First-principles data

crystal	symmetry	case	method	remark	mean electron mass [electron masses]
SrBi2HfS4O2	P1	-	DFT-r2SCAN	-	0.86
HgP2	Cm	-	DFT-HSE06	doubtful	0.13
Sn2S3Se	Cm	sheet, 2 layers	r²SCAN+D3(BJ)	doubtful	0.38
ordered MgSi0.5Ge0.5PAs	C2	-	DFT-r2SCAN	doubtful: two programs disagree under PBEsol	0.62
Na2MgSnSe4	I-4	-	mTASK	-	1.55
orthorhombic hafnium molybdate	-	-	TM	-	0.91
CaMg3Ti4O12	Pm	-	DFT-PBEsol	doubtful	1.09
BiSb3Se4Te2	Cm	-	rVV10	doubtful: the gap is so narrow that the bands may be inverted	0.11